First-principles data

formula	case	functional	remark	band centre of the lowest spin-minority Ti d band within the conduction band, measured from the valence band maximum [eV]	onset of the lowest minority-spin Ti d-derived states in the conduction band above the VBM [eV]	lowest minority-spin Ti d CB resonance, upper edge above E_v [eV]	fractional occupation of the lowest minority-spin Ti d level in the CB [%]	PDOS weight on Ti of the lowest minority-spin Ti-d conduction-band level [%]
Ti-substituted Zn2SnO4 (P4122) (3.12% Zn-site substitution, [Ti] = 7.7×10²⁰ cm⁻³)	ordered array of neutral impurities, 6 nearest-neighbor O, pure host's r2SCAN lattice, spin-orbit coupling neglected	LAK on r2SCAN geometries	not checked against measurements	4.66	4.43	5.00	0.0	64